Formula & Symmetry & System & Theory & Remark & Result \\
\hline
intermediate in the aqueous cleavage of the Zn-O bond of Zn(OH)(H2O)2-OZn(OH)(H2O)2 (a cluster model of an oxide of In, Ga, Zn or Sn, such as IGZO or ITO) by HF with H3O⁺ & - & 3 further explicit waters, etchant at 1 mol/L, its parts already together, a path on which the metal first binds the new group; at this point: with the bond whole and a new group other than water on the metal & ωB97M-V/SMD//B3LYP-D4 & - & Wiberg index of the scissile Zn–O bond to the leaving group 0.16; intrinsic atomic orbital (IAO) charge on the Zn center 1.56 e; IAO partial charge of the leaving oxygen atom -1.10 e; new-bond Zn–F Wiberg index 0.17 \\
4H-SiC & No. 186 & vacant C site adjacent to a H interstitial defect (Va$_{\mathrm{C}}$–H$_{\mathrm{i}}$), 4H polytype, charge 0, Cs symmetry, atom: the defect's H, with 2 Si as neighbours & r2SCAN & - & ω$_{E}$ (stiffest axis, all other atoms clamped) 1371 cm^-1; Einstein wavenumber along the intermediate principal axis (all other atoms fixed) 955 cm^-1; ν̃_E (softest axis, all other atoms fixed) 894 cm^-1 \\
cubic diamond (C) & - & substitutional Cu impurity (Cu$_{\mathrm{C}}$), neutral, 3 unpaired electrons, 1e20 defects/cm³ & r2SCAN + T-matrix and Boltzmann transport & this method missed its lab check; leaves out scattering by the defect's spin or reorientation & mean phonon-defect scattering rate τ⁻¹ at 4 THz from the mass perturbation V$_{M}$ alone 1.0 ns⁻¹; mean phonon-defect scattering rate τ⁻¹ at 6 THz from the mass perturbation V$_{M}$ alone 8.2 ns⁻¹; mean phonon-defect scattering rate τ⁻¹ at 8 THz from the mass perturbation V$_{M}$ alone 61 ns⁻¹; mean phonon-defect scattering rate τ⁻¹ at 12 THz from the mass perturbation V$_{M}$ alone 310 ns⁻¹; mean phonon-defect scattering rate τ⁻¹ at 16 THz from the mass perturbation V$_{M}$ alone 81 ns⁻¹; mean phonon-defect scattering rate τ⁻¹ at 24 THz from the mass perturbation V$_{M}$ alone 75 ns⁻¹ \\
bare Cu(111) & - & reaction HfCl4 → HfCl3* + Cl* at a full inhibitor layer of pyridine (bound by pyridine → C5H4N* + ½ H2; 4.7 per nm²), less one molecule per cell,, 1.48 nm² cell & r2SCAN+rVV10 & the inhibitors move aside, over an unknown barrier & q$_{Bader}$ of the reacting Cu atom at the transition state -0.06 e; q$_{Bader}$ of the reacting Hf atom at the transition state 2.21 e; q$_{Bader}$ of the reacting Cl atom at the transition state -0.57 e \\
In-Ga-Zn oxide (amorphous, 5:1:6 metal atomic ratio) & - & O atom (neighbours Zn at 1.87 Å (which has 4 O), Zn at 1.96 Å (4 O), In at 2.10 Å (5 O); H at 2.27 Å; 2.27 Å from the defect) at interstitial H (charge 0; as H on metal; nearest metals Zn at 1.8 Å, Zn at 1.8 Å, In at 2.1 Å, Zn at 2.9 Å and In at 3.5 Å) & LAK on r2SCAN geometries & a learned potential made the glass; the structure isn't a minimum in HSE06; this form is never the stable one in HSE06 & Fermi contact coupling A$_{iso}$ of ¹⁷O -32.0 MHz; principal ¹⁷O HFCC (smallest in magnitude) -9.6 MHz; ¹⁷O hyperfine principal value (intermediate in magnitude) -9.9 MHz; ¹⁷O hyperfine principal value (largest in magnitude) -76.7 MHz \\
amorphous SiO2 between TiN(001) electrodes with 1.7 more O per nm² & - & Si atom (bonded to 2 O at 1.63 to 1.73 Å, 1 C at 1.74 Å and 1 N at 1.83 Å; bonded to the added C; 1.9 Å into the amorphous SiO2 from the electrode's outer plane) at C on O's site (2.7 Å into the amorphous SiO2 from the electrode's outer plane) in a stack & r2SCAN & one small model of the interface; atoms move off their sites & ground-state Bader charge of Si 3.16 e; screening charge (electrons gained) on the core-hole atom in bands within roughly 1 eV of E$_{F}$ 0.01 \\
H-capped silicon (100)-(2×1) surface, one H on each atom of the dimers & - & reaction Mo(MeCp)(CO)2(NO) → Mo(CO)2(NO)* + MeCp* (opening one of the surface's Si-Si bonds; Mo(MeCp)(CO)2(NO) = dicarbonyl(methylcyclopentadienyl)(nitrosyl)molybdenum), 1.18 nm² cell, gas at 10 Pa & transition-state theory on HSE06-D3(BJ)//r2SCAN+rVV10 & r2SCAN+rVV10 missed its lab check on sticking probabilities; a lower path may exist; the product can fall back, so it assumes a further step that takes 1 s; with estimated vibrations & log10 of the net turnover frequency in s⁻¹ at 150 °C, neglecting competing reactions -31.8; log10 of the net turnover frequency in s⁻¹ at 250 °C, neglecting competing reactions -28.4; log10 of the net turnover frequency in s⁻¹ at 350 °C, neglecting competing reactions -26.1; log10 of the net turnover frequency in s⁻¹ at 450 °C, neglecting competing reactions -24.4 \\
hexagonal SiC (4H, P6₃mc) containing 7.6×10²⁰ Sb atoms/cm³ in place of 1.56% of the Si atoms & - & periodic array of neutral dopants, site beside 4 C (hexagonal), at the undoped r2SCAN lattice, site symmetry 3m, no spin-orbit coupling & LAK on r2SCAN geometries & the same calculation in HSE06 missed its lab check; another form is close in energy, and other methods may prefer it & E$_{F}$ − E$_{V}$ 3.241 eV; m*$_{opt}$ (electrons) 0.437 m_e; bare free-carrier plasmon energy 1.54 eV \\